Simulation summary

| Crystal | Symmetry | System | lab value | Functional | Remark | Result |
|---|---|---|---|---|---|---|
| HfTiSi2O8 | C222, #21 | -2.25% uniaxial strain along [010] | - | DFT (r2SCAN) | - | frequency of the lowest Γ-point optical mode (negative values denote imaginary frequencies) 122.2 1/cm |
| W2GaC | P6_3/mmc, #194 | - | - | AM05 | - | near-Fermi-level density of states (DOS, window half-width ≈ 0.2 eV) 0.520 states/eV per atom |
| AlB2P2Sb | P3m1 | - | - | revTPSS | - | volume per atom 16.8 Å3/atom |
| Nb2Mo | I4/mmm | - | - | DFT-PBEsol | - | formation enthalpy -0.10 eV atom⁻¹ |
| Na2TiCrS4 | P2/m, #10 | - | - | WC | doubtful: it includes the strain energy of another functional's geometry | formation enthalpy -1.25 eV atom⁻¹ |
| TaS2F | Imma, #74 | - | - | SevenNet-0 (machine-learned potential) | - | bulk modulus 88 GPa |
| HfGaAl | Imma, #74 | - | - | DFT (r2SCAN) | - | total EPC strength λ 0.108; electronic mean free path ℓ at 300 K 16.92 nm |
| BiSbSSe2 | C2/m, #12 | - | - | rVV10 | - | formation enthalpy -0.35 eV atom⁻¹ |
| TiGe3O8 | C2/m | - | - | r2SCAN+SOC | - | calculated band gap 2.23 eV |
| La3ZnN3 | P4/mmm, #123 | - | - | DFT-PBEsol | - | near-Fermi-level density of states (DOS, window half-width ≈ 0.2 eV) 0.424 states/eV per atom; shear modulus (VRH average) 63.60 GPa; E_VRH 161.3 GPa; stiffness matrix element C11 194.2 GPa; stiffness matrix element C12 91.34 GPa; stiffness matrix element C13 67.31 GPa |
| Ga3AlAs3P | R3m, #160 | - | - | PET-MAD-S 1.6 (machine-learned potential) | - | volume per atom 22.2 Å3/atom |
| L12 Fe3Pt | - | -3% biaxial strain in the (111) plane | unstrained Fe3Pt (Cu3Au type, Pm-3m): ordered moment = 2.7 μB (for Fe, 4.2 K, atomically ordered) | DFT (r2SCAN) | - | near-Fermi-level density of states (DOS, window half-width ≈ 0.2 eV) 0.737 states/eV per atom; ⟨v_F⟩ 3.707 10⁵ m/s; spin polarisation of the electronic states near the Fermi level -67.20 %; largest single-site spin moment (m_max) 3.042 μB; elastic strain energy 11.97 meV per atom; average in-plane normal stress (+ tensile, − compressive) -8.249 GPa |
| Al3SbS4Se2 | Cm | - | - | hybrid DFT (HSE06) | - | calculated band gap 2.83 eV |
| VAu3 | R-3m | - | - | DFT-PBEsol | - | near-Fermi-level density of states (DOS, window half-width ≈ 0.4 eV) 1.011 states/eV per atom; spin polarisation of the electronic states near the Fermi level 54.18 %; largest single-site spin moment (m_max) 2.638 μB |
| Hf2ZrS2Se4 | C2/m, #12 | - | - | HSE06+D3(BJ) | - | calculated E_g^dir 1.192 eV; m_h* (harmonic average over directions) 0.424 mₑ; shear modulus (VRH average) 32.02 GPa; E_VRH 77.11 GPa; Voigt-Reuss-Hill Poisson ratio ν_VRH 0.204 |
| V2IrC | R-3m | - | - | hybrid DFT (HSE06) | - | calculated band gap 0.00 eV |
| Sr2WO5 | C2/c, #15 | - | - | BLYP | doubtful: it includes the strain energy of another functional's geometry | formation enthalpy -2.84 eV atom⁻¹ |
| selenious anhydride | Pmc2_1, #26 | +3% uniaxial strain along [010] | - | rVV10 | doubtful: it relaxed to a cell whose proportions differ from the given one's by over 8%; without LO-TO splitting | highest phonon wavenumber at q = 0 (without LO–TO splitting) 853 1/cm |
| In2GaAlSb4 | Cm, #8 | - | - | PET-OMAD-S (machine-learned potential) | without LO-TO splitting | highest phonon wavenumber at q = 0 (without LO–TO splitting) 299 1/cm |
| BaScAgS2Se | Cmcm, #63 | - | - | r2SCAN+D3(BJ) | doubtful: it includes the strain energy of another functional's geometry | formation enthalpy -1.76 eV atom⁻¹ |
| AgCuHgGeS4 | I-4, #82 | on the lattice of AgCuHgSnS4 | - | hybrid DFT (HSE06) | - | calculated E_g^dir 0.967 eV |
| Ti3Ge | Pm-3m | - | - | DFT (r2SCAN) | - | formation enthalpy -0.43 eV atom⁻¹ |
| Cs3VO2S2 | Imm2, #44 | - | - | EV93 | - | calculated band gap 2.49 eV |
| Ti2Sn | P6_3/mmc, #194 | at 8 GPa | - | PBEsol+SOC | doubtful: the average over energy may be far from the value at the Fermi level itself, and can even change the other way | near-Fermi-level density of states (DOS, window half-width ≈ 0.2 eV) 0.566 states/eV per atom |